Task: estimate the r²SCAN+rVV10 result for Tl(0001) on HfO2(110) (polar orthorhombic hafnia structure) (remark: this method failed a lab check: a work of adhesion's change between two substrates).
Answer: work of separation 0.80 J m⁻², interfacial work of adhesion (bounded above by 2γ of the metal) 0.80 J m⁻² and contact angle 45 degrees

Task: estimate the r²SCAN+rVV10 result for tetragonal zinc germanium arsenide (100) with a tetragonal zinc germanium phosphide (100) overlayer, fit 3 (remark: not checked against measurements).
Answer: ΔE$_{v}$ (film relative to the substrate) -0.40 eV and ΔE$_{c}$ (film relative to the substrate) 0.40 eV

Task: estimate the r²SCAN+rVV10 result for hexagonal holmium(0001)/monoclinic HgCdO$_{2}$(100).
Answer: minimum interfacial distance 2.16 angstrom and interfacial dipole shift -1.22 eV

Task: estimate the r2SCAN meta-GGA result for C_Si at the GaP/Si(001) heterointerface (1.69×10¹⁴ atoms/cm²).
Answer: interface segregation energy E$_{seg}$ with respect to bulk Si -0.36 eV and band offset shift (GaP − Si) 0.03 eV

Task: estimate the a dielectric-dependent hybrid with spin–orbit coupling result for the β-Ga$_{2}$O$_{3}$/β-Ga$_{1.25}$Al$_{0.75}$O$_{3}$ heterojunction, strained to β-Ga$_{2}$O$_{3}$ (010).
Answer: ΔE$_{c}$ (second layer relative to the first layer) 0.748 eV, calculated bandgap of the first layer 5.041 eV and calculated bandgap of the second layer 5.781 eV

Q: What does r²SCAN+rVV10 give for Sc(0001) on Ni2Si(210) (Co2Si structure) (remark: this method failed its lab check)?
A: The work of separation is 3.72 J m⁻², the interfacial work of adhesion (bounded above by 2γ of the metal) is 3.00 J m⁻² and the contact angle is 0 degrees.

Task: estimate the r²SCAN+rVV10 result for magnesium(0001) in contact with Ta-ended tantalum nitride (0001) (ε-TaN type).
Answer: interfacial spacing d 2.26 angstrom

Task: estimate the r²SCAN+rVV10 result for Fm-3m HfB12(110) on Cmc21 Rb2S3(100).
Answer: minimum interfacial distance 1.84 angstrom and interfacial dipole shift -0.08 eV

Task: estimate the r²SCAN+rVV10 result for tin selenide (100) [Pnma]/trigonal praseodymium oxysulfide (0001).
Answer: work of separation 0.48 J m⁻², minimum interfacial distance 2.33 angstrom and interfacial dipole shift 0.59 eV

Q: What does r2SCAN meta-GGA give for amorphous Lu2Si2O7 on GaN (remark: a learned potential made the glass)?
A: The gate dielectric density is 5.591 g/cc and the optical permittivity of the dielectric is 2.824.

Q: What does r2SCAN meta-GGA give for a LaRu$_{2}$/4H-SiC(000-1) stack?
A: The interface energy per unit area is 0.77 J m⁻².

Task: estimate the r²SCAN+rVV10 result for orthorhombic Ag$_{2}$GeS$_{3}$(110)/silicon carbide (110) [F-43m].
Answer: work of separation 2.08 J m⁻², minimum interfacial distance 1.81 angstrom and interfacial dipole shift 0.17 eV